4H-SiC (P63mc), C on Si's site next to F on C's site, on the hexagonal site of Si and the quasi-cubic site of C, net spin 1 μB at charge 0 and 0 μB at charge -1
functional: HISS
remark: this method missed its lab check
(−/0) defect level above the top of the valence band: 3.36 eV
(−/0) defect level below the bottom of the conduction band: 0.32 eV

baddeleyite-type HfO2, Lu–In defect pair (Lu_Hf–In_Hf), net magnetization 1 μB (q = -1), 0 μB (q = -2), metastable geometry for q = -1
functional: DFT (r2SCAN)
remark: one charge is never the lowest (negative U); the pair isn't bound at some charges; depends on the cell's size; this method missed its lab check
(2−/−) defect level above the top of the valence band: 0.26 eV
(2−/−) defect level below the bottom of the conduction band: 4.33 eV